- MgMnGe (P4/nmm): r2SCAN, by a search for non-collinear orders net magnetisation with non-collinear spins allowed 1.74 μB per formula unit